Computed values

According to GGA-PBEsol, MoWO6 (Amm2) (remark: doubtful: the cell and its end members may not have kept one structure) has a WO3–MoO3 mixing energy (Cmcm endmembers as reference) of 1.836 meV atom⁻¹.